α-Al₂O₃ in R-3c, No. 167, Rh substitutional on Al, charge +2, spin 1, about C1 symmetry, nucleus: O with 3 Al at 1.88 to 2.03 Å and 1 Rh at 1.94 Å, 1.94 Å from the atom with the most spin; PBEsol on HSE06 geometries; isotropic ¹⁷O hyperfine constant A_iso: -2.62 MHz; ¹⁷O dipolar hyperfine coupling T (A∥ = a_iso + 2T): -7.78 MHz; atomic spin population (Voronoi partitioning): 0.091 electrons
(10-10) facet of β-Si₃N₄, bare before replacement of 2 N by 3 O at 3.0 nm⁻², recoil ejection of Si from the surface, kick along the outward normal to the Si atom, which has 2 Si-N and 2 Si-O bonds to the surface and lies 0.88 Å below the highest atom, 1.32 nm² cell at 0 K, one trajectory after a recoil of 21.42 eV; r2SCAN molecular dynamics; peak magnitude of the restoring force acting on the Si recoil: 9.72 eV/Å; displacement of Si along the outward surface normal at the maximum restoring force: 0.63 angstrom; off-normal flight angle at the point of Si escape: 40 °; in-plane kinetic energy of Si on leaving the surface: 0.70 eV; E_kin of the slab at the instant the ejected Si clears the surface: 2.61 eV; max atomic displacement (slab atoms, at the time of Si escape): 1.83 angstrom
adsorbate-free wurtzite-structure ZnO(10-10), ordered monolayer of the carboxylic acid C12H22O2 (R-COOH → RCOO* + H*, R = undec-10-enyl, H* on a surface anion), 3.98 molecules per nm², 2 per cell; rev-vdW-DF2 (remark: this kind of calculation missed its lab check; such changes were mostly too negative); work function shift relative to the uncoated surface, from the vacuum potential step in the absence of band bending: -0.21 eV
amorphous Ga-Zn-O with Ga:Zn = 1:1, Ga atom (bonded to 4 O; 3.00 Å from the defect) (the higher in shift of 2 such) at interstitial H (charge -1; as a hydroxyl; nearest metals Zn at 2.2 Å, Zn at 2.4 Å, Ga at 2.5 Å, Ga at 3.0 Å and Ga at 3.0 Å); r2SCAN (remark: not checked against measurements; a learned potential made the glass; metals trap two of the electrons; includes a lasting rearrangement of the glass; without the cell's charged background, about 0.2 eV higher per unit of positive charge; with the core hole its sign may differ); initial-state gallium 1s core-electron binding energy minus its mean value in the film without defects: 0.54 eV; initial-state Ga 1s core-level binding energy shift relative to the same atom in the defect-free structure: 0.31 eV
gaseous AuCl2, name: gold dichloride; binary-encounter-Bethe (BEB) theory on G0W0 levels//ωB97X-D3(BJ) (remark: not checked against measurements); electron collisional ionisation rate coefficient in a Maxwellian plasma with kT_e = 2 eV: 2.4e-16 m³/s; electron collisional ionisation rate coefficient in a Maxwellian plasma with kT_e = 3 eV: 2.3e-15 m³/s; electron collisional ionisation rate coefficient in a Maxwellian plasma with kT_e = 5 eV: 1.6e-14 m³/s; electron collisional ionisation rate coefficient in a Maxwellian plasma with kT_e = 10 eV: 8.8e-14 m³/s
pristine Re(0001), ordered monolayer of the carboxylic acid C5H10O2 (R-COOH → RCOO* + ½ H2, R = butyl), 4.36 molecules per nm², 2 per cell; optB88-vdW on rev-vdW-DF2 geometries (remark: not checked against measurements); per-molecule reaction energy ΔE_r (from the uncoated surface and gaseous reactant, ΔE_r < 0 favorable): -2.00 eV
aqueous conversion of [Mn(C6H4O2)(OH)(H2O)2]⁻ (distorted trigonal bipyramidal, sextet, ligand bound by 2 phenolic O) to [Mn(C6H5O2)(OH)2(H2O)]⁻ (tetrahedral, sextet, ligand bound by 1 phenolic O, protonated at phenolic O), balanced by liquid water; ligand, in any protonation state: catecholate; PBE0-D3(BJ)/SMD//B3LYP-D4 with no outer waters (remark: not checked against measurements); standard Gibbs free energy change at 25 °C: 18.4 kJ/mol
γ-InSe:P (R3m) with 6.25% of Se replaced by P (1.1 × 10^21 cm^-3), bulk layered crystal, periodic array of neutral dopants, site beside 3 In (in its layer's lower half, along z), at the undoped r2SCAN+rVV10 lattice, site symmetry 3m, no spin-orbit coupling; r2SCAN on r2SCAN+rVV10 geometries (remark: not checked against measurements; another form is close in energy, and other methods may prefer it); unfolded spectral weight at the Fermi wave vector k_F: 62 %; P contribution to the band at the Fermi level: 21 %; projected weight of the undoped band on the atom to be replaced, at the Fermi surface: 4.4 %
GaN, layered hexagonal, buckling suppressed by constraint, Gd dopant on 33.3% of cation sites, clamped to the wurtzite phase's (0001) plane at -1% biaxial strain, one quasi-random Ga32Gd16N48 cell; LDA (remark: not checked against measurements); a: 3.339 angstrom; c-axis lattice parameter: 5.457 angstrom
Os in P6₃/mmc, No. 194, Mg impurity; PBEsol on r2SCAN geometries (remark: the same calculation in r2SCAN missed its lab check on differences between solutes); activation energy for vacancy-mediated diffusion at equilibrium, referenced to the most stable site: 6.33 eV
the reaction CH3NC(CH3)NCH* → CH3CNCH* + CH3N* on Co/Si-terminated CoSi2(110); RPBE//rev-vdW-DF2; activation barrier relative to the adsorbed reactant: 1.11 eV
amorphous In-Ga-Zn oxide (In:Ga:Zn = 1:4:1), H atom (neighbours Ga at 1.66 Å (which has 3 O), Ga at 1.84 Å (4 O); nearest O at 2.69 and 2.72 Å) at an O vacancy holding one H (charge 0; as H on metal; the missing O was bonded to 1 In and 2 Ga; nearest metals Ga at 1.7 Å, Ga at 2.1 Å, In at 3.0 Å, Ga at 3.2 Å and Ga at 3.3 Å); LAK on r2SCAN geometries (remark: not checked against measurements; a learned potential made the glass; it may ionize in a larger cell; this form is never the stable one in HSE06); isotropic hyperfine constant A_iso of ¹H: 9.8 MHz; principal ¹H hyperfine coupling constant of least magnitude: 7.8 MHz; intermediate-magnitude principal value of the ¹H hyperfine tensor: 8.3 MHz; ¹H hyperfine coupling tensor principal component (largest in magnitude): 13.2 MHz